Simulation summary

| compound | symmetry | case | functional | remark | result |
|---|---|---|---|---|---|
| HfO2 | Pca21 | Si on Hf's site next to interstitial O, charge +1, spin 1/2, about C1 symmetry, nucleus: Hf with 7 O at 2.02 to 2.26 Å, 3.11 Å from the atom with the most spin | HSE06 | the electron may be partly the host's own | net spin within the atom's Voronoi cell 0.009 electrons; p-projected spin magnetization within the atom's PAW sphere 0.002 electrons; Nd↑ − Nd↓ in the atom's PAW sphere 0.005 electrons |
| H loss from adsorbed Co(CH2CHCH2)(CO)3 to give Co(CH2CHCH)(CO)3* and H* on the Co/Si termination of CoSi(100) after preadsorption of 3.8 CO/nm² | - | in-plane cell area 1.56 nm² | rev-vdW-DF2 | - | dTS(C-H), breaking bond 1.17 Å; modulus of the imaginary harmonic frequency of the transition structure on a rigid slab 402 cm^-1; net Bader charge of the adsorbate at the transition state -1.69 e; ZPE correction to the forward barrier -0.11 eV |
| hydroxylated cubic bixbyite In2O3(111) with 3.4 bridging OH groups per nm² | - | reaction O-H* + SnCl4 → O-SnCl3* + HCl (first ligand exchange), A = 1.78 nm² per surface cell | r2SCAN+rVV10 | this method missed its lab check on barriers; a lower path may exist | activation energy from the adsorbed state 1.39 eV; ΔETS with reactants at infinite separation as reference -0.57 eV; reverse activation barrier measured from the adsorbed final state 0.32 eV; energetic span δE, max(Ej − Ei) with state j after state i, desorption included 1.51 eV |
| hexagonal boron nitride | - | Mg(B)–Mg(B) center, at the measured lattice, charge -1, spin 1/2, about C1 symmetry, nucleus: N with 3 B at 1.42 to 1.47 Å, 2.45 Å from the atom with the most spin | HSE06 | this charge is never the stable one | ¹⁴N isotropic hyperfine coupling constant 9.38 MHz; axial part b of the ¹⁴N hyperfine interaction (A∥ = a_iso + 2b) 2.04 MHz; ¹⁴N NQCC 0.43 MHz; electric field gradient asymmetry parameter 0.42; net spin within the atom's Voronoi cell 0.029 electrons; PAW-sphere s spin population of the atom 0.004 electrons |
| RuOF4* → RuOF3* + F* on Ru(0001) precovered with 13.8 Al/nm² | - | in-plane cell area 1.02 nm² | harmonic transition-state theory on optB88-vdW//rev-vdW-DF2 | the same calculation in rev-vdW-DF2 missed its lab check on clean surfaces' barriers; may be too fast, as any rise to the separated fragments isn't counted; further bonds break past the saddle | base-10 logarithm of the reactive sticking coefficient at 300 °C 0.0 |
| reaction Ni(CH2CHCH2)(Cp)* → Ni(CH2CHCH)(Cp)* + H* on Ni-terminated δ-Ni2Si(100) (axes b < a < c) precovered with 1.9 CH2CHCH2 per nm² | - | in-plane cell area 1.05 nm² | r2SCAN+rVV10//rev-vdW-DF2 | the same calculation in rev-vdW-DF2 missed its lab check on clean surfaces' barriers; the layer rearranges into a higher form than its reference, and a lower one may exist; an adsorbate's ring lies on the surface, and has nearly left its metal | intrinsic activation energy of the surface step, from the adsorbed reactant 0.77 eV |
| NbN | Fm-3m | in shear on (001) along [100], other stresses relaxed | r²SCAN | in r2SCAN the structure is unstable, or nearly so, even before it's strained | normal strain εn across the shear plane at γ = 1.4% 0.0 %; normal strain εn across the shear plane at γ = 3.5% 0.0 %; normal strain εn across the shear plane at γ = 7% 0.0 %; normal strain εn across the shear plane at γ = 8.8% 0.1 %; normal strain εn across the shear plane at γ = 10.5% 0.1 %; normal strain εn across the shear plane at γ = 11% 0.1 % |
| aqueous cleavage of the Ge-Si bond of GeH2-Si on an edge of a ten-atom cage cut from silicon and capped with H, as on a (100) face, with Si elsewhere (a cluster model of SiGe) by F⁻ | - | 3 additional explicit water molecules, 1 M etchant, direct pathway without an adduct, not the lowest path found | r2SCAN-D4/SMD//B3LYP-D4 | this method missed its lab check; rough, as a constrained structure stands in for a saddle; ωB97M-V's barriers for Ge and SiGe are far above those from measured etch rates | overall free-energy barrier ΔG‡ (25 °C, largest climb from the reactants or any earlier minimum) 155.0 kJ mol⁻¹ |